Computed values

We ran r2SCANh on Li2TiV2O6 [#12] and found that its calculated band gap is 1.91 eV. When Ba2In2Bi3 [#12] is calculated with r2SCAN, the ρ is 7.00 g/cm³, the formation energy with respect to competing phases is 23 meV per atom, the energy of cohesion is 2.95 eV/atom and the N(E_F) is 0.19 per eV per atom. When Ag5Cl7 [#2] is calculated with r2SCAN+rVV10, the formation enthalpy is -0.65 eV/atom. We ran HSE06 on ordered PbZr0.75Ti0.25O3 [#6] and found that its calculated band gap is 3.89 eV. When V2Mo2O11 [#166] is calculated with r2SCAN+rVV10, the compression modulus is 67 GPa. We ran AMSET without the carriers' screening of phonons (r2SCAN's bands fitted to HSE06's, with spin-orbit coupling) on BeCdGe2P4 [#82] and found that its μ_e (n = 10¹⁹ cm⁻³, 600 K, AMSET) is 98 cm²/(V s). We ran r2SCAN, at 300 K with vibrations on Cu2ZnSnSe2S2 [Fmm2] and found that its r2SCAN volume at 300 K including vibrational effects is 21.62 Å^3/atom. We ran r2SCAN on Sc5S6 [#12] and found that its line resistivity at 8 nm linewidth and 300 K (square cross-section, r2SCAN with any spin-orbit coupling correction) is 42.0 micro-ohm cm, its τ_Drude (300 K, r2SCAN, SOC-corrected where applicable) is 9.5 fs, its phonon-limited electrical resistivity at 77 K from the Ziman formula is 3.02 micro-ohm cm, its plasma frequency ω_p (r²SCAN, with any spin-orbit correction) is 4.23 eV, its phonon-limited TCR at 300 K (r2SCAN, including any SOC correction) is 0.388 % per K and its r2SCAN electrical resistivity anisotropy ratio (max/min, including any SOC correction) is 1.47. We ran r2SCAN on SrCu4Si [Cmmm] and found that its magnetic moment is 0.00 μ_B/atom. We ran r2SCAN+D4 on GeSb4Se4 [#164] and found that its formation enthalpy is -0.17 eV/atom. We ran PBEsol on TiNb4Mo3 [#123] and found that its phonon-limited resistivity along the most conductive direction at 300 K is 13.49 micro-ohm cm, its resistivity anisotropy ρ_max/ρ_min is 1.84, its phonon-limited electrical resistivity at 77 K from the Ziman formula is 2.24 micro-ohm cm, its phonon-limited (1/ρ)(dρ/dT) at T = 300 K is 0.368 % per K, its Drude transport lifetime τ_tr at T = 300 K is 6.9 fs and its PBEsol plasma energy is 6.67 eV. We ran r2SCAN on the (120) surface of RbAg3Al2 [Cmcm] (remark: perhaps lowered by a distortion) and found that its surface energy is 0.72 J/m^2. When AgHg2AlTe4 [#82] (temperature: 300, grain: 20) is calculated with r2SCAN, the largest eigenvalue of κ_lat (r2SCAN, phonon BTE, T = 300 K) is 0.73 W/m-K, the isotope-pure κ_ph at T = 300 K, averaged over directions (BTE, r2SCAN) is 0.72 W/m-K, the r2SCAN BTE 4ph share of heat-carrying phonon scattering at T = 300 K is 34.0 %, the phonon MFP at 50% of cumulative κ_L at 300 K from the Boltzmann transport equation with r2SCAN is 78.3 nm, the lattice contribution to the thermal conductivity along a at 300 K (Boltzmann transport, r2SCAN functional) is 0.73 W/m-K and the b-axis κ_l at T = 300 K obtained by solving the BTE with the r²SCAN functional is 0.73 W/m-K. When the (111) facet of Ta4Co2N [#227] is calculated with r2SCAN, the surface energy is 2.82 J/m^2. We ran r2SCAN on Ac4P3Se [Cmmm] and found that its mean atomic volume is 31.4 Å^3/atom. We ran perturbation theory (r2SCAN) on ordered InAs0.25P0.75 [#38] and found that its electronic relative permittivity ε_el provided to AMSET is 10.3. When CaCuSF [#129] is calculated with Boltzmann equation in r2SCAN, the r2SCAN average phonon linewidth-to-frequency ratio at 300 K is 8.1 %. We ran r2SCAN on BaAg(SO4)2 [C2/m] and found that its mean atomic volume is 15.1 Å^3/atom. We ran r2SCAN on La2SnTe [C2/c] and found that its formation enthalpy is -1.43 eV/atom. We ran Boltzmann equation in r2SCAN, with Mg's mass set to 137 on LiMgAlH6 [#150] (temperature: 300, mass of: Mg, mass: 137.0) and found that its directionally averaged κ_L at 300 K from the r2SCAN phonon BTE with one element's mass altered is 7.49 W/m-K, its direction-averaged κ_L at 300 K without isotope scattering (r2SCAN phonon BTE, modified atomic mass for one element) is 8.38 W/m-K, its mean phonon Γ/ω at 300 K (r2SCAN BTE, atomic mass of one species altered) is 1.60 %, its share of κ_lat due to interband phonon tunnelling at 300 K (r2SCAN, Boltzmann equation, mass substitution on one element) is 3.00 %, its r2SCAN BTE 4ph share of heat-carrying phonon scattering at T = 300 K with mass substitution on one element is 8.0 % and its Λ_50 at 300 K (phonon BTE, r2SCAN, mass of one element changed) is 162.1 nm. When La4N3F [Pm-3m] is calculated with r2SCAN, the formation enthalpy is -1.85 eV/atom. We ran r2SCAN+rVV10 on Ga4GeSb2Se [#121] and found that its ρ is 5.39 g/cm³, its formation energy with respect to competing phases is 27 meV per atom and its energy of cohesion is 3.31 eV/atom. When Sc3RhSi3 [Pnma] (wavelength: 555, thickness: 200) is calculated with PBEsol, for the best-conducting or the mean polarisation (remark: above a zero of ε1 at 0.17 eV that is too damped to count), the lowest plasmon energy (best-conducting or mean polarization) is 16.84 eV. We ran r2SCAN+U on Sr2Cu3O5 [#71] and found that its maximum atomic magnetic moment μ_max is 0.62 μB and its μ_0M is 0.00 T.